Calculated properties

compound, space group, case, method, result
Ag4 Cd1 Hg1 S4 Se4 Sn2, P1, at 2 GPa, hybrid DFT (HSE06), largest Sn–ligand distance in the first coordination shell 2.531 angstrom; relative change in volume ΔV/V_0 -3.599 %
Ge3 Se3 Sn1 Te1, Pm, biaxially strained by +2.4% in the (001) plane, r2SCAN+rVV10, largest Sn–ligand distance in the first coordination shell 2.917 angstrom; perpendicular strain ε_⊥ along the (001) normal -1.448 %
Co2 Cu1 Sn2, Pmma, biaxially strained by +1.6% in the (100) plane, DFT (PBEsol), largest Sn–ligand distance in the first coordination shell 2.809 angstrom; perpendicular strain ε_⊥ along the (100) normal -1.024 %
Cl2 S1 Sn1 Zn1, Cmcm, +0.8% [001] uniaxial strain, r2SCAN+rVV10, largest Sn–ligand distance in the first coordination shell 2.843 angstrom; average lateral strain -0.241 %
Mg1 Pb1 Se2 Sn3 Te3, Amm2, -, DFT (r2SCAN), largest Sn–ligand distance in the first coordination shell 3.560 angstrom
Sn6TeSe, Pmm2, -1.6% biaxial strain in the (010) plane, DFT (PBEsol), largest Sn–ligand distance in the first coordination shell 3.074 angstrom; perpendicular strain ε_⊥ along the (010) normal 0.622 %
Pb1 S2 Sn1, Amm2, biaxially strained by -1% in the (001) plane, r2SCAN+rVV10, largest Sn–ligand distance in the first coordination shell 2.526 angstrom; perpendicular strain ε_⊥ along the (001) normal 0.482 %
Rh1 Sn2, Pnma, -, DFT (r2SCAN), largest Sn–ligand distance in the first coordination shell 3.576 angstrom
Cd1 Cu4 S8 Sn2 Zn1, C2, biaxially strained by -2% in the (001) plane, hybrid DFT (HSE06), largest Sn–ligand distance in the first coordination shell 2.418 angstrom; perpendicular strain ε_⊥ along the (001) normal 1.680 %
Ba2 Sn1 Te3, C2/c, at 4.5 GPa, hybrid DFT (HSE06), largest Sn–ligand distance in the first coordination shell 3.175 angstrom; relative change in volume ΔV/V_0 -11.03 %
Ag2 Cu4 In3 Pd1 Sn2, Pm, +1% [001] uniaxial strain, DFT (r2SCAN), largest Sn–ligand distance in the first coordination shell 3.283 angstrom; average lateral strain -0.392 %
alpha-SnS, Pnma, biaxially strained by +0.8% in the (001) plane, DFT (r2SCAN), largest Sn–ligand distance in the first coordination shell 2.654 angstrom; perpendicular strain ε_⊥ along the (001) normal -1.187 %